Crystal  Symmetry  Case  Method  Remark  Maximum zone-center phonon frequency (no LO-TO splitting) [cm^-1]
FeNO2F6  Cmmm  P = 6 GPa  rVV10  without LO-TO splitting  2325